Calculated properties

r²SCAN+rVV10 with HSE06 band edges predicts that interstitial Ru in rock-salt PbSe [Fm-3m] (remark: a lower state may be missing; spin-orbit coupling matters here, and is left out; less sure for a partly filled d or f shell; this method missed its lab check) has a donor level (+1/0) above Ev of 0.58 eV and a donor level (+1/0) below Ec of 0.14 eV.
r²SCAN predicts that the C_N-V_N complex in β-silicon nitride (on N bonded to 3 Si at 1.73 Å on average and N bonded to 3 Si at 1.74 Å on average, magnetization 1 μB per cell at charge -1 and 0 μB per cell at charge -2, not the lowest-energy form at charge -2) (remark: the pair isn't bound at some charges; this method missed its lab check) has a double acceptor level (-1/-2) above Ev of 3.33 eV and a double acceptor level (-1/-2) below Ec of 1.66 eV.
r²SCAN with HSE06 band edges predicts that Clᵢ in polar orthorhombic zirconia (remark: a lower state may be missing; a charge may not be stable; the carriers may be the host's own; the host's gap may be too narrow; the carriers probably lie mostly on the host's atoms) has a transition level (-3/-4) above Ev of 5.26 eV and a transition level (-3/-4) below Ec of 0.24 eV.
DD-RSH-CAM gives Rh on Ge's site in α-quartz GeO2 [P3121] (remark: not converged with the cell's size; less sure for a partly filled d or f shell; an unsure finite-size correction; the carriers may be the host's own; a charge may not be stable; the host's gap may be too wide) a transition level (+5/+4) above Ev of 1.04 eV and a transition level (+5/+4) below Ec of 7.34 eV.
r²SCAN with HSE06 band edges predicts that Mnᵢ in c-boron nitride (remark: a lower state may be missing; less sure for a partly filled d or f shell; a charge may not be stable; the host's gap may be too narrow) has a donor level (+1/0) above Ev of 4.87 eV, a donor level (+1/0) below Ec of 0.92 eV, an acceptor level (0/-1) above Ev of 5.11 eV and an acceptor level (0/-1) below Ec of 0.68 eV.
HSE06 predicts that Mn on Si's site in ZrSiO4 [I41/amd] (remark: less sure for a partly filled d or f shell; the host's gap may be too narrow; this method missed its lab check) has a donor level (+1/0) above Ev of 1.78 eV, a donor level (+1/0) below Ec of 4.68 eV, an acceptor level (0/-1) above Ev of 2.92 eV, an acceptor level (0/-1) below Ec of 3.53 eV, a double acceptor level (-1/-2) above Ev of 4.28 eV and a double acceptor level (-1/-2) below Ec of 2.18 eV.
HSE06 gives Fe_Ga in CuAu-type InGaAs₂ (ordered alloy, lowest-energy configuration for each charge state) (remark: not checked against measurements) an acceptor level (0/-1) above Ev of 0.21 eV, a pressure coefficient of ε(0/-1) − EV of 9 meV/GPa and a pressure coefficient of the energy separation from the (0/-1) level up to the CBM of 95 meV/GPa.
DD-r²SCAN predicts that the C_Si-V_O complex in α-quartz silica (spin state with total moment 1 μB for defect charge +1 and 0 μB for defect charge 0, metastable form of the defect at charge +1) (remark: one charge is never the lowest (negative U)) has a donor level (+1/0) above Ev of 5.10 eV and a donor level (+1/0) below Ec of 5.48 eV.
r²SCAN with HSE06 band edges predicts that W_Mg in normal spinel magnesium aluminate (remark: spin-orbit coupling matters here, and is left out; less sure for a partly filled d or f shell; the host's gap may be too narrow) has a double donor level (+2/+1) above Ev of 4.50 eV, a double donor level (+2/+1) below Ec of 2.68 eV, a donor level (+1/0) above Ev of 5.44 eV and a donor level (+1/0) below Ec of 1.74 eV.
r²SCAN predicts that Tc on Sn's site in rutile SnO2 [P42/mnm] (net spin 2 μB at charge +1 and 3 μB at charge 0) (remark: this method missed its lab check) has a donor level (+1/0) above Ev of 0.97 eV and a donor level (+1/0) below Ec of 0.81 eV.
HSE06 gives the B_C-V_C complex in cubic diamond (carbon) (total magnetic moment 1 μB for q = -2 and 0 μB for q = -3) (remark: the pair isn't bound at some charges; an unsure charge correction) a triple acceptor level (-2/-3) above Ev of 5.13 eV and a triple acceptor level (-2/-3) below Ec of 0.17 eV.
HSE06 + a hydrogenic model with r²SCAN's band mass gives Al_Zn in cubic MgZn₇Se₈ [F-43m] (ordered alloy, 24g, Se×4 at 2.46 Å on average) (remark: the host's gap may be too narrow; this method missed its lab check) a donor level (+1/0) above Ev of 2.47 eV and a donor level (+1/0) below Ec of 0.02 eV.
HSE06 predicts that oxygen interstitial (O_i) in low-density amorphous InGaZnO₄, density 5.24 g/cc (at a site where it rests at charge 0 as a peroxide ion, with O bonded to Ga at 1.99 Å, In at 2.21 Å, and O bonded to Zn at 2.07 Å, In at 2.25 Å, Zn at 2.29 Å) (remark: a learned potential made the glass; not checked against measurements, and a related check on crystals missed; a single hole may be bound too weakly; one site in one model; includes a lasting rearrangement of the glass; a lower form of another sort isn't counted) has a double acceptor level (-1/-2) above Ev of 0.50 eV.
DD-RSH-CAM gives Ag_La in C-type lanthanum oxide (Wyckoff 24d, CN = 6 (O), d_avg = 2.45 Å) (remark: less sure for a partly filled d or f shell; r2SCAN misplaces the host's 4f levels; a charge may not be stable; the host's gap may be too wide) an acceptor level (0/-1) above Ev of 2.33 eV, an acceptor level (0/-1) below Ec of 3.88 eV, a double acceptor level (-1/-2) above Ev of 2.35 eV and a double acceptor level (-1/-2) below Ec of 3.86 eV.
G0W0 from r²SCAN + r²SCAN relaxation energies predicts that Rh_Al in tetragonal InAlP₂ [P-4m2] (remark: less sure for a partly filled d or f shell; a charge may not be stable; a lower state may be missing; not converged with the cell's size; not checked against measurements) has a double donor level (+2/+1) above Ev of 0.15 eV.
DD-r²SCAN predicts that N on O's site next to N on O's site in Si2N2O [Cmc21] (in its lowest form at each charge) (remark: not checked against measurements) has a donor level (+1/0) above Ev of 2.64 eV, a pressure coefficient of ε(+1/0) − EV of 8 meV/GPa and a pressure coefficient of the energy separation from the (+1/0) level up to the CBM of 55 meV/GPa.
r²SCAN gives the N_O-Hᵢ complex in c-indium oxide (spin state with total moment 1 μB for defect charge +1 and 0 μB for defect charge 0, metastable form of the defect at charge +1) (remark: one charge is never the lowest (negative U); this method missed its lab check) a donor level (+1/0) above Ev of 0.28 eV and a donor level (+1/0) below Ec of 1.39 eV.
r²SCAN gives an extra magnesium atom in H-free silicon oxycarbide glass containing 9% C (ensemble mean over amorphous models, lowest-energy site in each) (remark: not checked against measurements; the glass is a bond-switching model; a charge between them is left out, as it didn't stay on the guest) a transition level (+2/0) above Ev of 2.41 eV.
r²SCAN+rVV10 gives interstitial Re inside the layer in free-standing monolayer 2H-MoS2 (remark: the same atoms are lower as another defect; such values missed their lab check) a donor level (+1/0) above Ev of 0.67 eV, a donor level (+1/0) below Ec of 1.09 eV, an absolute (+1/0) transition level (vacuum level = 0) of -5.49 eV, an acceptor level (0/-1) above Ev of 1.72 eV, an acceptor level (0/-1) below Ec of 0.05 eV and an absolute (0/-1) transition level (vacuum level = 0) of -4.44 eV.
PBEsol on r²SCAN geometries gives interstitial Ni in amorphous TiSi₂O₆ (ensemble mean over amorphous models, lowest-energy site in each) (remark: not checked against measurements; a learned potential made the glass; charge or spin leaves the guest in some cells; an electronic state is unsure; inside a band) a triple donor level (+3/+2) above Ev of -0.49 eV.
DD-r²SCAN predicts that Sr_Hf in ferroelectric orthorhombic hafnium oxide (total magnetic moment 0 μB for q = 0 and 1 μB for q = -1) (remark: one charge is never the lowest (negative U)) has an acceptor level (0/-1) above Ev of 1.52 eV and an acceptor level (0/-1) below Ec of 5.36 eV.
r²SCAN gives the Y_Hf-V_O complex in hafnon (hafnium silicate) (lowest-energy structure taken separately for each charge) (remark: the pair may not be bound; not checked against measurements) a double acceptor level (-1/-2) above Ev of 5.99 eV, a pressure coefficient of ε(-1/-2) − EV of 14 meV/GPa and a pressure coefficient of the energy separation from the (-1/-2) level up to the CBM of 11 meV/GPa.
HSE06 predicts that the Au_Si-Fᵢ complex in diamond cubic silicon (lowest-energy structure taken separately for each charge) (remark: the spin is unsure) has a donor level (+1/0) above Ev of 0.40 eV, a pressure coefficient of ε(+1/0) − EV of 8 meV/GPa and a pressure coefficient of the energy separation from the (+1/0) level up to the CBM of -25 meV/GPa.
r²SCAN+rVV10 predicts that interstitial platinum within the layer of free-standing single-layer 2H-MoTe₂ (remark: such values missed their lab check) has an acceptor level (0/-1) above Ev of 1.00 eV, an acceptor level (0/-1) below Ec of 0.18 eV, an absolute (0/-1) transition level (vacuum level = 0) of -4.08 eV, a double acceptor level (-1/-2) above Ev of 1.60 eV, a double acceptor level (-1/-2) below Ec of -0.43 eV and an absolute (-1/-2) transition level (vacuum level = 0) of -3.47 eV.
DD-RSH-CAM gives Te_C in monoclinic boron carbide [Cm] (at the 2a Wyckoff position with 6 B nearest neighbours, average distance 1.74 Å) a transition level (+2/0) above Ev of 2.21 eV, a transition level (+2/0) below Ec of 1.80 eV, a transition level (0/-2) above Ev of 2.86 eV and a transition level (0/-2) below Ec of 1.15 eV.
G0W0 from r²SCAN + r²SCAN relaxation energies gives Nb_Al in monoclinic Al₇BN₈ [Cm] (ordered-alloy cell, site 4b, N coordination number 4, mean interatomic distance to these N atoms 1.90 Å) (remark: less sure for a partly filled d or f shell; the host's gap may be too narrow; not converged with the cell's size; not checked against measurements) a double donor level (+2/+1) above Ev of 3.17 eV.
DD-r²SCAN gives Sc on Si's site next to a vacancy of Si in 4H-SiC [P63mc] (on the quasi-cubic site of Si and the quasi-cubic site of Si, net spin 2 μB at charge -1 and 3 μB at charge -2, in a metastable form at charge -2) (remark: the same atoms are lower as another defect; the spin is unsure; the pair isn't bound at some charges) a double acceptor level (-1/-2) above Ev of 1.94 eV and a double acceptor level (-1/-2) below Ec of 1.56 eV.
HSE06 predicts that the Te_P-V_Ga complex in zincblende gallium phosphide [F-43m] (lowest-energy structure taken separately for each charge) (remark: not checked against measurements) has a double acceptor level (-1/-2) above Ev of 0.85 eV, a pressure coefficient of ε(-1/-2) − EV of -14 meV/GPa and a pressure coefficient of the energy separation from the (-1/-2) level up to the CBM of -6 meV/GPa.
r²SCAN with HSE06 band edges gives Mo_Zn in zincblende zinc sulfide (remark: less sure for a partly filled d or f shell; a charge may not be stable; the host's gap may be too narrow) a transition level (0/-2) above Ev of 3.36 eV and a transition level (0/-2) below Ec of 0.02 eV.
r²SCAN+rVV10 with HSE06 band edges gives W_Mg in tetragonal MgZnSe₂ [P-4m2] (ordered phase of the alloy) (remark: spin-orbit coupling matters here, and is left out; less sure for a partly filled d or f shell; the host's gap may be too narrow) a double donor level (+2/+1) above Ev of 1.55 eV and a double donor level (+2/+1) below Ec of 1.39 eV.
r²SCAN gives Pd_Zn in zincite (zinc oxide) (lowest-energy structure taken separately for each charge) (remark: not checked against measurements) a donor level (+1/0) above Ev of 0.53 eV, a pressure coefficient of ε(+1/0) − EV of -13 meV/GPa and a pressure coefficient of the energy separation from the (+1/0) level up to the CBM of 23 meV/GPa.
DD-PBE0 on r²SCAN geometries gives an interstitial Sc atom in sp²-bonded a-BN (ensemble mean over amorphous models, lowest-energy site in each) (remark: not checked against measurements; the glass is a bond-switching model; charge or spin leaves the guest in some cells; the guest binds to a flaw of the glass in some cells; this method may prefer other sites) a triple donor level (+3/+2) above Ev of 0.51 eV.